DFT results

DFT-PBEsol gives Sc2BiAlO6 (space group R3) a hole mass (harmonic mean over directions) of 2.877 m_e. rev-vdW-DF2 predicts that an ultrathin sheet of aluminum nitride (in-plane strain: -1.6%, biaxial) (remark: without LO-TO splitting) has a top optical phonon of 928 cm-1. DFT-PBE predicts that Ge2 O6 Sn1 Zr1 (space group P4/mmm) has a mean electron mass of 0.31 m_e. PET-OMat-S (machine-learned potential) predicts that ordered Sn0.5Si1.5GeC (space group Amm2) has a lowest optical phonon at the zone centre (negative if imaginary) of -35.50 cm⁻¹.